{"compound": "Ru(0001) bearing 4.0 terrace Br per nm²", "system": "etch step *RuBr + *Br → RuBr2(g) (the Ru is an adatom, and takes Br from the terrace), 1.01 nm² cell", "method": "RPBE//r²SCAN+rVV10", "remark": "not checked against measurements; a higher saddle may lie on the way", "activation energy barrier [eV]": 0.45, "reverse barrier from the adsorbed products [eV]": 0.11}
{"compound": "β-Si3N4(0001) with 6.0 OH and 6.0 NH per nm²", "system": "reaction Mo(MeCp)(CO)2(NO) → Mo(MeCp)(CO)(NO)* + CO (Mo(MeCp)(CO)2(NO) = dicarbonyl(methylcyclopentadienyl)(nitrosyl)molybdenum), 1.50 nm² cell", "method": "ωB97M-V//r²SCAN+rVV10", "remark": "r2SCAN+rVV10 missed its lab check on barriers; a lower path may exist; the slab has a lower form", "activation energy from the adsorbed state [eV]": 1.35, "apparent activation energy relative to the separated reactants [eV]": 0.47}
{"compound": "dried amorphous SiO₂ surface exposing strained Si sites (free OH density 1.4 nm⁻²)", "system": "reaction SiHCl3 → SiCl3* + H*, 1.45 nm² cell", "method": "HSE06-D3(BJ)//r²SCAN+rVV10", "remark": "r2SCAN+rVV10 missed its lab check on barriers; one patch of a glass that a learned potential made; the slab has a lower form", "activation energy from the adsorbed state [eV]": 0.74, "apparent activation energy relative to the separated reactants [eV]": 0.02}
{"compound": "mono-Cl-terminated Si(100)-(2×1) (one Cl bonded to each dimer atom)", "system": "etch step Cl2(g) → Cl (held as an anion, near the surface but with no covalent bond to it) + Cl (on the site's own Si and its neighbour Si), with the surface's Si-Si (the named bond) parted (the first reaction of Cl2 near the Si-Si dimer bond of (*Si)2(*SiCl)SiCl), 1.18 nm² cell", "method": "r²SCAN+rVV10", "remark": "this method missed its lab check on barriers; another bond may react more easily", "activation barrier relative to the adsorbed state [eV]": 0.64, "ETS relative to the separated reactants [eV]": 0.46, "Ea,rev [eV]": 0.73, "overall activation energy, taken as the largest climb from any state to a later one [eV]": 0.64}
{"compound": "H-terminated Si₀.₅Ge₀.₅(100)-(2×1) surface with one H per dimer atom", "system": "etch step (*Si)2GeF2 + HF(g) + H2O(g) → (*Si)GeF3 + *SiH + H2O(g) (HF breaking the Ge-Si back bond, with H2O as the proton's relay; once the site has reacted with 1 HF), at a site where one Ge atom starts bonded to F at 1.74, F at 1.76, Si at 2.39, Si at 2.39 Å, 1.22 nm² cell", "method": "ωB97M-V//r²SCAN+rVV10 with a CCSD(T) cluster correction", "remark": "r2SCAN+rVV10 missed its lab check on barriers; a lower path may exist; one random arrangement of the alloy", "activation barrier relative to the adsorbed state [eV]": 2.31, "ETS relative to the separated reactants [eV]": 1.44, "reverse barrier from the adsorbed products [eV]": 1.78}
{"compound": "a-WO₃ with 4.1 OH/nm² (W native oxide model)", "system": "reaction C4H9S* + H2O → BuSH + OH* at a full inhibitor layer of butanethiol (bound by BuSH + OH* → C4H9S* + H2O; 4.1 per nm²), 1.46 nm² cell", "method": "optB88-vdW//r²SCAN+rVV10", "remark": "r2SCAN+rVV10 missed its lab check on layers' densities and losses; an approximate top, which may be no true saddle; one patch of a glass that a learned potential made", "activation energy from the adsorbed state [eV]": 1.46, "apparent activation energy relative to the separated reactants [eV]": 0.91}
{"compound": "amorphous HfO2 with 6.7 F per nm²", "system": "ligand transfer F* + NbCl5 → Cl* + NbFCl4, which hands Cl to a top Hf atom (originally bonded to 5 F and 1 O), 1.19 nm² cell", "method": "ωB97M-V//r²SCAN+rVV10", "remark": "r2SCAN+rVV10 missed its lab check on barriers; a higher saddle may lie on the way; a lower path may exist; one patch of a glass that a learned potential made; the barrier may be largely the molecule's release from another site; the surface is metastable, as it has a lower form", "activation barrier relative to the adsorbed state [eV]": 0.86, "ETS relative to the separated reactants [eV]": -0.81, "reverse barrier from the adsorbed products [eV]": 0.18}
{"compound": "hydroxylated α-Al2O3(0001), with 15.3 bridging OH per nm²", "system": "reaction O-SiMe3* + NH3 → O-H* + SiMe3(NH2) (inhibitor's displacement; following O-H* + SiMe3(NMe2) → O-SiMe3* + HNMe2; the grafted Si is bonded to one O of the surface), 1.37 nm² cell", "method": "rev-vdW-DF2//r²SCAN+rVV10", "remark": "not checked against measurements", "activation barrier relative to the adsorbed state [eV]": 2.08, "TS energy vs. separated reactants [eV]": 1.61, "reverse barrier from the adsorbed products [eV]": 1.81}
{"compound": "bare Cu(111)", "system": "reaction SiMe2(C2H4CF3)(NMe2) → C7H15F3NSi* + H* (by C-H scission; SiMe2(C2H4CF3)(NMe2) = (dimethylamino)dimethyl(3,3,3-trifluoropropyl)silane), 0.88 nm² cell", "method": "rev-vdW-DF2//r²SCAN+rVV10", "remark": "r2SCAN+rVV10 missed its lab check on barriers; crowded by its periodic images", "activation energy from the adsorbed state [eV]": 0.89, "apparent activation energy relative to the separated reactants [eV]": 0.10}
{"compound": "amorphous Si2N2O with 1.7 NH2, 3.4 OH and 3.4 NH per nm²", "system": "reaction O-H* + MoF6 → O-MoF5* + HF, 1.18 nm² cell", "method": "optB88-vdW//r²SCAN+rVV10", "remark": "r2SCAN+rVV10 missed its lab check on barriers; includes a surface proton's move; its edge-sharing tetrahedra may be unusually reactive; one patch of a glass that a learned potential made; the slab has a lower form", "activation energy from the adsorbed state [eV]": 0.77}
{"compound": "amorphous Ta₂O₅ surface with an OH density of 4.7 nm⁻²", "system": "reaction MoCl5 → MoCl4* + Cl* at a full inhibitor layer of butanethiol (bound by BuSH + OH* → C4H9S* + H2O; 3.1 per nm²), 1.27 nm² cell", "method": "rev-vdW-DF2//r²SCAN+rVV10", "remark": "not checked against measurements; an unconfirmed saddle; one patch of a glass that a learned potential made; the slab has a lower form", "activation energy from the adsorbed state [eV]": 1.22}
{"compound": "H-covered silicon (001) surface with 2×1 periodicity, apart from the reaction site, containing one subsurface P atom just under the reaction site", "system": "reaction Cl* + H* → HCl(g) (recombinative desorption) at neighbouring atoms of two dimers in one row (Si-Cl and Si-H), 2.36 nm² cell", "method": "rev-vdW-DF2//r²SCAN+rVV10", "remark": "r2SCAN+rVV10 missed its lab check on barriers", "barrier height [eV]": 1.86, "reverse barrier from the adsorbed products [eV]": 0.03, "overall energy barrier including desorption (largest rise from any state to a later one) [eV]": 2.00}